First-principles data

formula  space group  case  method  remark  ⁷⁵As isotropic hyperfine coupling constant a_iso [MHz]  ⁷⁵As anisotropic hyperfine constant b (A∥ = a + 2b) [MHz]
zinc-blende GaAs  F-43m  interstitial Ta, charge +1, spin 1, about C3v symmetry, nucleus: As with 4 Ga at 2.47 to 2.55 Å and 1 Ta at 2.83 Å, 2.83 Å from the atom with the most spin, mean of 3 alike  DD-PBE0 on HSE06 geometries  the isotropic part lacks core polarization  -3.19  16.3